When Sn3Si2Ge [#44] is calculated with GFN1-xTB (tight binding) (remark: without LO-TO splitting), the highest Γ-point phonon frequency is 394 cm-1. We ran PET-OMat-S (machine-learned potential) on Co2ZnSn [Fm-3m] (+1.6% biaxial strain in the (110) plane) (remark: without LO-TO splitting) and found that its highest Γ-point phonon frequency is 219 cm-1. When In6PSb5 [#21] is calculated with PET-OMat-S (machine-learned potential) (remark: without LO-TO splitting), the highest Γ-point phonon frequency is 267 cm-1. When gallium niobate (GaNbO4) [#82] is calculated with PBEsol (remark: without LO-TO splitting), the highest Γ-point phonon frequency is 1012 cm-1. We ran PBEsol on Ba3B2Ti3O12 [#189] (+0.8% (0001) biaxial strain) (remark: without LO-TO splitting) and found that its highest Γ-point phonon frequency is 1302 cm-1. We ran PBEsol on Cd2Zn2SeTe3 [R3m] (remark: without LO-TO splitting) and found that its highest Γ-point phonon frequency is 194 cm-1. We ran MACE-MPA-0 (machine-learned potential) on IrPdGe4 [P4/mmm] (on the lattice of IrNiGe4) (remark: without LO-TO splitting) and found that its highest Γ-point phonon frequency is 223 cm-1. We ran r2SCAN on MgCdPt2In2 [#115] (remark: without LO-TO splitting) and found that its highest Γ-point phonon frequency is 243 cm-1. When InAl3Sb4 [#8] is calculated with PBEsol (remark: without LO-TO splitting), the highest Γ-point phonon frequency is 313 cm-1. When oxygen (O) [#63] is calculated with r2SCAN+D3(BJ) (remark: without LO-TO splitting), the highest Γ-point phonon frequency is 1606 cm-1. When CuPt2Zn [#119] is calculated with PBEsol (remark: without LO-TO splitting), the highest Γ-point phonon frequency is 200 cm-1. We ran HSEsol on Co3AgC [#221] (remark: doubtful; without LO-TO splitting) and found that its highest Γ-point phonon frequency is 693 cm-1. We ran PBEsol on Be3Hg2ZnS6 [#156] (-3.6% (0001) biaxial strain) (remark: without LO-TO splitting) and found that its highest Γ-point phonon frequency is 649 cm-1. We ran HISS on inverse Heusler Fe2CoSi [F-43m] (-0.75% biaxial strain in the (001) plane) (remark: doubtful: the cells may be in different spin or electronic states, so their differences needn't come from the stated change; without LO-TO splitting) and found that its highest Γ-point phonon frequency is 350 cm-1. We ran PET-MAD-S 1.6 (machine-learned potential) on Sc3InAl2N6 [Pmmm] (remark: without LO-TO splitting) and found that its highest Γ-point phonon frequency is 739 cm-1. We ran PBEsol on BaZnGa3 [#107] (remark: without LO-TO splitting) and found that its highest Γ-point phonon frequency is 184 cm-1. When Mg2Al2S3Te2 [#164] (under an applied pressure of 1.5 GPa) is calculated with rVV10 (remark: without LO-TO splitting), the highest Γ-point phonon frequency is 550 cm-1. We ran PBEsol on Co2AlGa2 [#164] (remark: without LO-TO splitting) and found that its highest Γ-point phonon frequency is 380 cm-1. When BaRu2GeAs [#107] is calculated with HSE06 (remark: without LO-TO splitting), the highest Γ-point phonon frequency is 291 cm-1. We ran HSE06 on LiZn2ScO4 [I-42m] (remark: without LO-TO splitting) and found that its highest Γ-point phonon frequency is 629 cm-1. We ran PET-MAD-S 1.6 (machine-learned potential) on Ga4NP3 [Pmm2] (remark: without LO-TO splitting) and found that its highest Γ-point phonon frequency is 544 cm-1. We ran PBEsol on SnGeSi4 [#156] (-0.8% strain applied along the [0001] axis) (remark: without LO-TO splitting) and found that its highest Γ-point phonon frequency is 484 cm-1. When BeCuP [P63mc] is calculated with r2SCAN (remark: without LO-TO splitting), the highest Γ-point phonon frequency is 647 cm-1. We ran PET-MAD-S 1.6 (machine-learned potential) on W4Pt [R-3m] (remark: without LO-TO splitting) and found that its highest Γ-point phonon frequency is 176 cm-1.